First-principles data

compound  symmetry  method  mean distance from In to its 6 nearest neighbours [Å]  mean distance from Al to its 6 nearest neighbours [Å]
Sc₃AlInN₅  Cm, monoclinic  r²SCAN  2.289  2.155